Task: estimate the r2SCAN+rVV10 result for Li2Si7As6 (space group No. 12).
Answer: net magnetization 0.00 μ_B/atom

Q: What does r2SCAN meta-GGA give for Ti5Sn2B8 (space group No. 164)?
A: The net magnetization is 0.00 μ_B/atom.

Q: What does r2SCAN+U+rVV10 give for CuSe2O5 (copper(II) diselenite) (space group No. 15)?
A: The net magnetization is 0.00 μ_B/atom.

Task: estimate the r2SCAN meta-GGA result for ZnInGaSnN4 (space group I-4).
Answer: net magnetization 0.00 μ_B/atom

Task: estimate the r2SCAN meta-GGA result for PbAl2S3 (space group P-31m).
Answer: net magnetization 0.00 μ_B/atom

Task: estimate the r2SCAN meta-GGA result for Zn2Ge3O8 (space group No. 147).
Answer: net magnetization 0.00 μ_B/atom

Task: estimate the r2SCAN meta-GGA result for Sc2HfO5 (space group C2/c).
Answer: net magnetization 0.00 μ_B/atom

Task: estimate the r2SCAN meta-GGA result for ordered CdGe0.75Si0.25P2 (space group No. 81).
Answer: net magnetization 0.00 μ_B/atom

Task: estimate the r2SCAN meta-GGA result for Mn2Fe2Rh5Hg3 (space group No. 47) (remark: the magnetic order is undecided).
Answer: net magnetization 1.49 μ_B/atom

Task: estimate the r2SCAN meta-GGA result for Li2Zn3S4 (space group P-42m).
Answer: net magnetization 0.00 μ_B/atom

Task: estimate the r2SCAN+rVV10 result for BaSn2P2 (space group No. 166).
Answer: net magnetization 0.00 μ_B/atom

Q: What does r2SCAN meta-GGA give for fcc platinum?
A: The net magnetization is 0.00 μ_B/atom.

Q: What does HSEsol give for GaTaO4 (gallium orthotantalate) (space group No. 109)?
A: The net magnetization is 0.00 μ_B/atom.

Task: estimate the r2SCAN+U+rVV10 result for FeReO5 (space group P4/n).
Answer: net magnetization 0.00 μ_B/atom

Task: estimate the r2SCAN+rVV10 result for Ca3Be2As2S2 (space group No. 166).
Answer: net magnetization 0.00 μ_B/atom

Q: What does r2SCAN+rVV10 give for LiInHfS4 (space group No. 91)?
A: The net magnetization is 0.00 μ_B/atom.

Task: estimate the DFT (PBEsol) result for CsMo20Sb8P16 (space group No. 187).
Answer: net magnetization 0.00 μ_B/atom

Q: What does r2SCAN meta-GGA give for Sr2Ta2O7 (strontium pyrotantalate) (space group No. 14)?
A: The net magnetization is 0.00 μ_B/atom.

Task: estimate the r2SCAN meta-GGA result for KCuZnTiS4 (space group No. 40).
Answer: net magnetization 0.00 μ_B/atom

Task: estimate the r2SCAN+D4 result for YC7 (space group No. 12).
Answer: net magnetization 0.00 μ_B/atom

Q: What does r2SCAN meta-GGA give for ZrAu2 (space group No. 139) (remark: the magnetic order is undecided)?
A: The net magnetization is 0.00 μ_B/atom.

Q: What does r2SCAN+rVV10 give for Sc2ZrN2 (space group No. 164)?
A: The net magnetization is 0.00 μ_B/atom.

Task: estimate the r2SCAN meta-GGA result for BaSiSe3 (space group No. 62).
Answer: net magnetization 0.00 μ_B/atom

Task: estimate the r2SCAN meta-GGA result for ordered Ba0.5Sr0.5TiO3 (space group No. 160).
Answer: net magnetization 0.00 μ_B/atom